At the DFT-r2SCAN level, Hf4Co7Si4 in P-43m shows a V/N of 13.4 Å^3/atom.

At the DFT-r2SCAN level, K3InO3 in C2/m shows a V/N of 19.8 Å^3/atom.

At the DFT-r2SCAN level, rubidium sodium niobium fluoride (Rb2NaNbF6) in P21/c shows a V/N of 16.2 Å^3/atom.

According to r2SCAN+rVV10, Ac6Si2O3N6 in P-1 has a V/N of 16.9 Å^3/atom.

At the DFT-HSE06 level, MgGaSiN3 in P21 shows a V/N of 10.8 Å^3/atom.

At the r2SCANh level, KNOF2 in Pnma shows a V/N of 15.6 Å^3/atom.

According to vdW-DF-cx, barium strontium arsenide (BaSrAs) in R3m has a V/N of 45.0 Å^3/atom.

According to r2SCAN+rVV10, lithium silver arsenide (Li7Ag2As3) in P63cm has a V/N of 16.4 Å^3/atom.